Simulation summary

We ran PW91 on TiVSi$_2$ [Immm, #71] (ε = +3% along [001], all other strain components zero) and found that its DOS near E$_F$ (about ±0.2 eV) is 0.663 states/eV per atom and its average band velocity magnitude at E$_F$ is 3.951 10⁵ m/s.

When Fe$_2$CoNi [P4/mmm, #123] (under biaxial strain of -0.75% in the (001) plane) is calculated with DFT (LDA), the DOS near E$_F$ (about ±0.2 eV) is 1.294 states/eV per atom, the average band velocity magnitude at E$_F$ is 2.215 10⁵ m/s, the degree of spin polarisation around E$_F$ is -75.96 % and the maximum atom-resolved spin moment is 2.659 μ_B.

We ran r2SCAN+SOC on fcc palladium (at a pressure of 1.5 GPa) and found that its DOS near E$_F$ (about ±0.2 eV) is 2.001 states/eV per atom and its average band velocity magnitude at E$_F$ is 2.905 10⁵ m/s.

We ran DFT-PBEsol on MnFeCo6 [P4/mmm] (+0.8% biaxial strain in the (110) plane) (remark: doubtful) and found that its DOS near E$_F$ (about ±0.2 eV) is 1.230 states/eV per atom, its degree of spin polarisation around E$_F$ is -51.19 %, its maximum atom-resolved spin moment is 2.559 μ_B, its ΔE vs. the undeformed cell is 1.852 meV per atom and its direction-averaged in-plane stress σ$_{ip}$ (positive for tension) is 3.575 GPa.

When Sn$_2$FeNbO$_6$ [P4/mmm, #123] (at a pressure of 1.5 GPa) is calculated with DFT-PBEsol, the DOS near E$_F$ (about ±0.2 eV) is 0.340 states/eV per atom, the degree of spin polarisation around E$_F$ is -64.16 % and the maximum atom-resolved spin moment is 2.272 μ_B.

When InNbP$_2$I$_2$ [P2/m, #10] (at a pressure of 3 GPa) is calculated with PBE+D3(BJ), the DOS near E$_F$ (about ±0.2 eV) is 0.495 states/eV per atom.

We ran WC on Heusler MnCo2Si [Fm-3m] (at 2.5 GPa) and found that its DOS near E$_F$ (about ±0.2 eV) is 0.300 states/eV per atom, its average band velocity magnitude at E$_F$ is 5.183 10⁵ m/s, its degree of spin polarisation around E$_F$ is 97.82 % and its maximum atom-resolved spin moment is 2.849 μ_B. Experiment gives MnCo2Si (L21, Fm-3m) at ambient pressure an ordered moment of 3.6 μB (for Mn).

When iridium oxide [P4$_2$/mnm, #136] (under biaxial strain of +1% in the (110) plane) is calculated with DFT-PBE, the DOS near E$_F$ (about ±0.2 eV) is 0.512 states/eV per atom, the ΔE vs. the undeformed cell is 4.383 meV per atom and the direction-averaged in-plane stress σ$_{ip}$ (positive for tension) is 6.339 GPa.

We ran DFT-PBEsol on GaAlNSb [Pmm2, #25] and found that its DOS near E$_F$ (about ±0.2 eV) is 0.322 states/eV per atom and its average band velocity magnitude at E$_F$ is 7.584 10⁵ m/s.

We ran DFT-PBE on molybdenum monocarbide [P6$_3$/mmc, #194] and found that its DOS near E$_F$ (about ±0.2 eV) is 0.360 states/eV per atom.

When TaNbS3Se [P3m1] is calculated with PBE+D3(BJ), the DOS near E$_F$ (about ±0.2 eV) is 0.830 states/eV per atom.

We ran WC on Ti$_3$Co$_3$GeSi$_2$ [P-62m, #189] (at a pressure of 3 GPa) and found that its DOS near E$_F$ (about ±0.2 eV) is 0.725 states/eV per atom.

When B2 IrAl is calculated with LDA (VWN) (remark: doubtful), the DOS near E$_F$ (about ±0.2 eV) is 0.245 states/eV per atom.

When SnSi$_2$CGe$_2$ [Cm, #8] (under biaxial strain of +2.4% in the (001) plane) is calculated with DFT-r2SCAN (remark: doubtful), the DOS near E$_F$ (about ±0.2 eV) is 0.108 states/eV per atom.

When ordered Si$_{0.5}$Sn$_{0.5}$ [Pm-3m, #221] is calculated with optB88-vdW, the DOS near E$_F$ (about ±0.2 eV) is 0.565 states/eV per atom and the average band velocity magnitude at E$_F$ is 13.19 10⁵ m/s.

When V$_2$TaCrC$_4$ [C2/m, #12] (using the V$_2$TaMoC$_4$ cell parameters) is calculated with DFT-r2SCAN, the DOS near E$_F$ (about ±0.2 eV) is 0.325 states/eV per atom, the degree of spin polarisation around E$_F$ is -41.76 % and the maximum atom-resolved spin moment is 2.014 μ_B.

When delta-Sb$_2$Te is calculated with revPBE (remark: doubtful), the DOS near E$_F$ (about ±0.2 eV) is 0.084 states/eV per atom.

When TiTaSi$_2$ [Pmm2, #25] is calculated with DFT (LDA), the DOS near E$_F$ (about ±0.2 eV) is 0.401 states/eV per atom and the average band velocity magnitude at E$_F$ is 6.192 10⁵ m/s.

We ran DFT-PBE on VHI [P63/mmc] (at 4 GPa) and found that its DOS near E$_F$ (about ±0.2 eV) is 1.129 states/eV per atom, its degree of spin polarisation around E$_F$ is 100 % and its maximum atom-resolved spin moment is 2.431 μ_B.

We ran DFT-PBEsol on GeSiCSn [Cm, #8] (at a pressure of 5 GPa) and found that its DOS near E$_F$ (about ±0.2 eV) is 0.325 states/eV per atom.

When NbW [Cmme, #67] is calculated with DFT-r2SCAN, the DOS near E$_F$ (about ±0.2 eV) is 0.605 states/eV per atom.

We ran DFT-PBE on Pd$_2$Co$_3$ [R-3m, #166] and found that its DOS near E$_F$ (about ±0.2 eV) is 1.037 states/eV per atom, its degree of spin polarisation around E$_F$ is -70.82 % and its maximum atom-resolved spin moment is 1.937 μ_B.

We ran DFT-PBE on a nanosheet of Pb$_2$CrWTe$_6$ (remark: doubtful) and found that its DOS near E$_F$ (about ±0.2 eV) is 0.462 states/eV per atom and its degree of spin polarisation around E$_F$ is 25.30 %.

When Cu2SnGeO4 [Cm] is calculated with DFT (LDA) (remark: doubtful: it relaxed to a cell whose proportions differ from the given one's by over 8%), the DOS near E$_F$ (about ±0.2 eV) is 0.386 states/eV per atom.